First-principles data

1. trigonal Ta10Ge7 (P-31m, No. 162), In incorporated on the Ge sublattice (6-fold site), 1/14 substitution: DFT-HSE06 DOS within ~0.4 eV of EF 0.390 states/eV per atom
2. monoclinic In5S7 (C2/m, No. 12), neutral vacant In site (site 3 of 3), supercell of 36 atoms: r2SCAN+SOC DOS within ~0.4 eV of EF 0.021 states/eV per atom
3. Zr3TiMo2N6 (C2/m): OFR2 DOS within ~0.4 eV of EF 0.414 states/eV per atom
4. MgRh2Pt (P4/mmm), Ru substituting for Rh, 1 in 16: HISS DOS within ~0.4 eV of EF 0.428 states/eV per atom
5. orthorhombic Ba2TiRuO6 (Cmmm, No. 65), Cs incorporated on the Ba sublattice, 1/6 substitution: DFT-r2SCAN DOS within ~0.4 eV of EF 0.171 states/eV per atom, electron spin polarization in an energy window around EF -54.83 %, total magnetic moment per cell 7.125 μB, largest atomic spin magnetic moment 1.276 μB
6. Ti2PdZn (F-43m), Sc substituting for Ti (next to 4 Pd and 4 Ti), 1 in 16: DFT-HSE06 DOS within ~0.4 eV of EF 0.521 states/eV per atom, electron spin polarization in an energy window around EF 27.79 %, total magnetic moment per cell 19.15 μB, largest atomic spin magnetic moment 1.423 μB
7. monoclinic CoZnO2 (Pc, No. 7): DFT-r2SCAN DOS within ~0.4 eV of EF 0.229 states/eV per atom, largest atomic spin magnetic moment 2.329 μB
8. BaPd2Sb2 (P4/nmm), Pb substituting for Sb (4-fold site), 1 in 12: DFT-HSE06 DOS within ~0.4 eV of EF 0.429 states/eV per atom
9. cubic Hf3Zn3N (Fd-3m, No. 227), Nb incorporated on the Hf sublattice, 1/12 substitution: MS-PBEl DOS within ~0.4 eV of EF 0.562 states/eV per atom
10. tetragonal Rh2PdSb (I4/mmm, No. 139), neutral vacant Rh site, supercell of 32 atoms: DFT-HSE06 DOS within ~0.4 eV of EF 0.575 states/eV per atom
11. orthorhombic MgHf4TiNi6 (Imm2, No. 44): DFT-PBEsol DOS within ~0.4 eV of EF 0.791 states/eV per atom, mixing energy relative to MgTi5Ni6 and MgHf5Ni6 in the Immm structure -2.427 meV atom⁻¹
12. B20 TcSi, neutral vacant Si site, supercell of 32 atoms: DFT-r2SCAN DOS within ~0.4 eV of EF 0.707 states/eV per atom